Task: estimate the r2SCAN meta-GGA result for a (0 1 2) slab of double perovskite Ca<sub>2</sub>GaTaO<sub>6</sub>.
Answer: surface energy 1.55 J/m²

Task: estimate the r2SCAN+rVV10 result for a (0 0 1) slab of RuTeS (space group Pbca, No. 61).
Answer: surface energy 1.10 J/m²

Q: What does r2SCAN meta-GGA give for a (0 1 1) slab of Ni<sub>2</sub>TlPb<sub>2</sub>Bi<sub>4</sub> (space group Pmn2<sub>1</sub>, No. 31) (no spin)?
A: The surface energy is 0.16 J/m².

Task: estimate the r2SCAN meta-GGA result for a (1 1 1) slab of WMoC (space group Pca2<sub>1</sub>, No. 29).
Answer: surface energy 2.80 J/m²

Task: estimate the r2SCAN+rVV10 result for the (10-11) surface of PbSbTeSeI (space group R-3m).
Answer: surface energy 0.34 J/m²

Task: estimate the r2SCAN meta-GGA result for a (10-11) slab of Ba<sub>3</sub>Ca<sub>4</sub>H<sub>12</sub>BrCl (space group P-6, No. 174).
Answer: surface energy 0.47 J/m²

Q: What does r2SCAN+rVV10 give for a (0 1 0) slab of C<sub>4</sub>N<sub>4</sub>S<sub>3</sub> (space group Pbcn, No. 60)?
A: The surface energy is 0.19 J/m².

Task: estimate the r2SCAN meta-GGA result for a (1 0 2) slab of SrLaAlGeO<sub>6</sub> (space group P4<sub>2</sub>/mmc, No. 131) (remark: may be polar).
Answer: surface energy 2.27 J/m²

Q: What does r2SCAN meta-GGA give for a (11-21) slab of WMoO<sub>6</sub> (space group P3, No. 143) (remark: may be polar)?
A: The surface energy is 0.81 J/m².

Q: What does r2SCAN meta-GGA give for a (10-11) slab of Ca<sub>7</sub>GeTe<sub>8</sub>F<sub>48</sub> (space group R3m, No. 160)?
A: The surface energy is 0.16 J/m².

Task: estimate the r2SCAN meta-GGA result for a (1 1 6) slab of SnGeSi<sub>2</sub> (space group I-42d, No. 122) (remark: may be polar).
Answer: surface energy 1.13 J/m²

Task: estimate the r2SCAN meta-GGA result for a (3 3 1) slab of Sm<sub>4</sub>IrTl (space group F-43m, No. 216).
Answer: surface energy 1.09 J/m²

Q: What does DFT (PBEsol) give for a (10-13) slab of LaWCoNiSi<sub>2</sub> (space group P3m1, No. 156) (no spin)?
A: The surface energy is 1.99 J/m².

Task: estimate the r2SCAN meta-GGA result for the (100) surface of LiCuGaAlS4 (space group I-4).
Answer: surface energy 0.78 J/m²

Task: estimate the r2SCAN meta-GGA result for a (1 0 1) slab of BaSr<sub>2</sub>BiIBr<sub>2</sub> (space group P4/mmm, No. 123).
Answer: surface energy 0.37 J/m²

Q: What does r2SCAN meta-GGA give for a (1 0 0) slab of K<sub>2</sub>Sn<sub>2</sub>O<sub>3</sub> (space group Pnma, No. 62)?
A: The surface energy is 0.13 J/m².

Task: estimate the r2SCAN meta-GGA result for a (10-11) slab of Nb<sub>2</sub>SiC (space group P6<sub>3</sub>/mmc, No. 194).
Answer: surface energy 2.28 J/m²

Q: What does r2SCAN meta-GGA give for a (1 0 1) slab of potassium cyanide (KCN) (space group Pmmn, No. 59)?
A: The surface energy is 0.13 J/m².

Q: What does r2SCAN meta-GGA give for the (10-11) surface of NaLuPt6Au2B2 (space group P6/mmm)?
A: The surface energy is 1.39 J/m².

Task: estimate the r2SCAN+rVV10 result for a (1 1 0) slab of KAlTe<sub>2</sub> (space group I-42d, No. 122).
Answer: surface energy 0.38 J/m²

Task: estimate the r2SCAN meta-GGA result for a (1 0 0) slab of PaO(BO<sub>3</sub>) (space group P-1, No. 2).
Answer: surface energy 0.16 J/m²

Q: What does r2SCAN meta-GGA give for a (1 0 2) slab of orthorhombic perovskite scandium aluminate?
A: The surface energy is 1.83 J/m².

Task: estimate the r2SCAN+rVV10 result for a (1 1 1) slab of BaSb<sub>3</sub> (space group C2/m, No. 12).
Answer: surface energy 0.52 J/m²

Q: What does r2SCAN meta-GGA give for a (0 0 1) slab of AgTiTaO<sub>5</sub> (space group C2/m, No. 12)?
A: The surface energy is 0.71 J/m².